Simulation summary

Task: estimate the HSE06 + spin-orbit coupling result for electrons in CaSb4Te7 (space group P-3m1).
Answer: maximum PF/τ at 600 K with a Seebeck coefficient of at least 100 μV/K in magnitude 2.6 ×10¹⁰ W/(m K² s)

Q: What does r2SCAN+rVV10 give for the C(0001) (graphite structure)–CuAu(101) interface (remark: this method failed its lab check)?
A: The work of separation is 0.48 J/m² and the work of adhesion W_ad (at most 2γ_metal) is 0.48 J/m².

Task: estimate the DFT-r2SCAN result for NaHgPO4 (space group Cmcm) (at 300 K).
Answer: phonon thermal conductivity along the a axis 1.8 W/mK and c-axis lattice thermal conductivity 7.7 W/mK

Task: estimate the DFT-r2SCAN result for AlGe₂Ru₃ (space group P4/mmm, tetragonal).
Answer: lowest principal unscreened plasma frequency 5.64 eV, lowest plasmon energy 22.84 eV and width of the energy range where the principal components of Re ε differ in sign 0.00 eV

Task: estimate the r2SCAN+rVV10 result for Pt(001) on LiTaO3(11−20) (lithium niobate structure) (remark: this method failed a lab check: a work of adhesion's change between two substrates).
Answer: work of separation 1.12 J/m², work of adhesion W_ad (at most 2γ_metal) 1.12 J/m² and Young's contact angle 123 °

Task: estimate the DFT-r2SCAN result for recoil-free γ-ray resonance absorption by iridium-193 in CoIr₂La₆ (space group P2₁/c, monoclinic).
Answer: QS(Ir) -3.57 mm/s, principal component of the electric field gradient at the iridium site -23.2 ×10²¹ V/m² and EFG asymmetry (Ir) 0.03

Task: estimate the HSE06 + spin-orbit coupling result for half-Heusler RhSbTi.
Answer: Seebeck coefficient α at 900 K without doping 308 μV/K

Task: estimate the r2SCAN + spin-orbit coupling result for B₂FeSc (space group Pnma, orthorhombic).
Answer: Fe orbital magnetic moment (spin quantization axis along c) 0.037 μB and m_orb(Sc) for M ∥ a -0.004 μB